Formula	Symmetry	Functional	Remark	Result
Cs3Ho2TmSe6	C2/m	HSE06	4f levels left out	calculated bandgap energy 2.57 eV
NbTi3N4	Pm-3m, No. 221	r2SCAN	-	average imaginary part of the interband relative permittivity (800–2500 nm) 11
Hg2Ba3P4	C2/m, No. 12	r2SCAN+rVV10	-	N(EF) including spin-orbit coupling 0.08 per eV per atom
CuBa2O2F	R-3m, No. 166	HSE06	-	calculated minimum direct band gap 3.86 eV; bandgap calculated with spin–orbit coupling (SOC) 3.83 eV
Th3CeS8	I4/mmm, No. 139	HSE06	-	calculated bandgap energy 1.77 eV
Pd3SrP	P4mm, No. 99	r2SCAN	-	ε2 at 3 eV excluding the intraband (Drude) term 9.6; ε2 at 5 eV excluding the intraband (Drude) term 3.7
YRuBN	P4/nmm	r2SCAN	-	reflectivity (450 nm) 40 %; reflectivity (550 nm) 46 %; reflectivity (633 nm) 53 %; reflectivity (650 nm) 54 %
Cu3NbTe2Se2	Cmm2	r2SCAN+rVV10	-	G 26.0 GPa; Young's modulus E 64.1 GPa; Poisson coefficient 0.24; density 6.05 g/cm3; modulus of hydrostatic compression 40.1 GPa; elastic anisotropy (universal index) 0.10